{"formula": "B-tantalum pentoxide", "case": "substitutional lead on the tantalum site", "xc": "DD-RSH-CAM", "closest lead–oxygen distance, charge state -3 [Å]": 2.21, "off-center distance of the Pb dopant, charge state -3 [Å]": 0.20}
{"formula": "monoclinic hafnium oxide", "case": "substitutional lead on the hafnium site", "xc": "r2SCAN", "remark": "this charge state isn't settled", "closest lead–oxygen distance, charge state +2 [Å]": 2.10, "off-center distance of the Pb dopant, charge state +2 [Å]": 0.20, "closest lead–oxygen distance, charge state +1 [Å]": 2.11, "off-center distance of the Pb dopant, charge state +1 [Å]": 0.10}
{"formula": "alpha-alumina", "case": "substitutional lead on the aluminum site", "xc": "r2SCAN", "closest lead–oxygen distance, charge state +1 [Å]": 2.01, "off-center distance of the Pb dopant, charge state +1 [Å]": 0.18, "closest lead–oxygen distance, charge state 0 [Å]": 2.08, "off-center distance of the Pb dopant, charge state 0 [Å]": 0.36, "closest lead–oxygen distance, charge state -1 [Å]": 2.16, "off-center distance of the Pb dopant, charge state -1 [Å]": 0.48}
{"formula": "rock-salt magnesium oxide", "case": "substitutional lead on the magnesium site", "xc": "r2SCAN", "closest lead–oxygen distance, charge state +2 [Å]": 2.13, "off-center distance of the Pb dopant, charge state +2 [Å]": 0.00}